Si: silicon with 2 B, 1 F and 1 H added, and 1 Si removed, in charge state −1, structure ea887b / PBEsol / energy from the start: -0.01 eV